DFT results

optB88-vdW predicts that Fe2CoPdNi4 in Pmmm has a density of states within about 0.2 eV of the Fermi level of 0.678 states/eV per atom, a spin polarisation near the Fermi level of -52.62 % and a largest spin moment on one atom of 2.806 μB.
GGA-PBE predicts that Ga2NAs in P3m1 has a density of states within about 0.2 eV of the Fermi level of 0.141 states/eV per atom.
r²SCAN gives Ta3V3C2N in P3 (cell parameters taken from Ta3Nb3C2N) a density of states within about 0.2 eV of the Fermi level of 0.483 states/eV per atom.
DFT-LDA predicts that NaCl-type InSe has a density of states within about 0.2 eV of the Fermi level of 0.473 states/eV per atom.
GGA-PBEsol gives CoAl4 in I4/m a density of states within about 0.2 eV of the Fermi level of 0.467 states/eV per atom.
DFT-LDA gives a sheet of VS2 a density of states within about 0.2 eV of the Fermi level of 0.770 states/eV per atom.
PBE+D3(BJ) gives SiC in P63/mmc a density of states within about 0.2 eV of the Fermi level of 0.113 states/eV per atom and an energy relative to the P63mc structure of 713.7 meV/atom.
BLYP predicts that TaMo5 in P2/m has a density of states within about 0.2 eV of the Fermi level of 0.547 states/eV per atom.
PW91 predicts that LaFe2P2 in I4/mmm has a density of states within about 0.2 eV of the Fermi level of 0.698 states/eV per atom.
GGA-PBE predicts that YMg2 in Fd-3m has a density of states within about 0.2 eV of the Fermi level of 1.105 states/eV per atom.
r²SCAN gives MnP-type FeP in Pnma (+4.5% shear strain between [100] and [001]) a density of states within about 0.2 eV of the Fermi level of 0.142 states/eV per atom and a largest spin moment on one atom of 1.071 μB. Experiment gives unstrained FeP (MnP type, Pnma) an ordered moment of 0.41 μB (for Fe, double-helix order).
DFT-LDA predicts that ThPt3 in Pm-3m has a density of states within about 0.2 eV of the Fermi level of 0.544 states/eV per atom, a mean Fermi velocity of 2.018 10⁵ m/s, a shear modulus (Hill average) of 55.78 GPa, a Young's modulus (Hill average) of 153.9 GPa, an elastic constant C11 of 293.7 GPa and an elastic constant C12 of 173.5 GPa.
AM05 gives Ca2HgH6 in I4/mmm a density of states within about 0.2 eV of the Fermi level of 0.077 states/eV per atom.
GGA-PBE gives TiMo3 in Cmmm a density of states within about 0.2 eV of the Fermi level of 0.890 states/eV per atom and a mean Fermi velocity of 4.422 10⁵ m/s.
r²SCAN predicts that KWN2F in P4/mmm has a density of states within about 0.2 eV of the Fermi level of 0.289 states/eV per atom.
r²SCAN gives Cu2PH in P-6m2 (under 6 GPa) a density of states within about 0.2 eV of the Fermi level of 0.334 states/eV per atom and a mean Fermi velocity of 6.842 10⁵ m/s.